| compound | symmetry | system | functional | remark | result |
|---|---|---|---|---|---|
| PdCo₂RuSi₈ | Pmmm, orthorhombic | - | MACE-MPA-0 (machine-learned potential) | - | lowest zone-center optical phonon frequency (negative if imaginary) 74.13 1/cm |
| Al₂PAs | R3m, rhombohedral | - | PBE+D3 | - | lowest zone-center optical phonon frequency (negative if imaginary) 89.94 1/cm |
| TiZnO₃ | R3̄, rhombohedral | cell parameters taken from CdTiO₃ | DFT (PBEsol) | - | lowest zone-center optical phonon frequency (negative if imaginary) -35.20 1/cm; ε∞ (isotropic average) 5.725; n_avg (long-wavelength limit, mean over directions) 2.393; double refraction (ne − no) -0.289 |
| Al₅N₂P₂As | I4̄m2, tetragonal | - | MACE-MPA-0 (machine-learned potential) | doubtful: it relaxed to a cell whose proportions differ from the given one's by over 8% | lowest zone-center optical phonon frequency (negative if imaginary) 85.21 1/cm |
| BiSbSeTe₂ | - | nanosheet, biaxial strain ε∥ = +1% | DFT (PBE) | - | lowest zone-center optical phonon frequency (negative if imaginary) 37.64 1/cm |
| NiB | P6₃/mmc, hexagonal | under biaxial strain of +3% in the (0001) plane | DFT (PBE) | - | lowest zone-center optical phonon frequency (negative if imaginary) 213.5 1/cm |
| WPCl | P6̄m2, hexagonal | - | DFT-LDA | - | lowest zone-center optical phonon frequency (negative if imaginary) 32.81 1/cm |
| InHf₃N₄ | Pm3̄m, cubic | - | PET-OMat-S (machine-learned potential) | - | lowest zone-center optical phonon frequency (negative if imaginary) 121.2 1/cm |
| rock salt ZrN | Fm3̄m, cubic | under biaxial strain of +0.8% in the (001) plane | PET-OMAD-S (machine-learned potential) | - | lowest zone-center optical phonon frequency (negative if imaginary) 476.1 1/cm |
| Mo₂Nb₂S₃Se₅ | P3m1, trigonal | - | GFN1-xTB (tight binding) | - | lowest zone-center optical phonon frequency (negative if imaginary) -27.34 1/cm |
| AlRu₂Mo | Fm3̄m, cubic | - | DFT-LDA | - | lowest zone-center optical phonon frequency (negative if imaginary) 152.7 1/cm |
| Pb₃Y | Pm3̄m, cubic | - | PET-OMat-S (machine-learned potential) | - | lowest zone-center optical phonon frequency (negative if imaginary) 61.73 1/cm |